DFT results

| Formula | System | Functional | Electron work function [eV] |
|---|---|---|---|
| CaAl2Si2 | (11-20)-oriented film, thickness ~8 Å, Y replacing the outermost Ca atoms | DFT-PBEsol | 3.77 |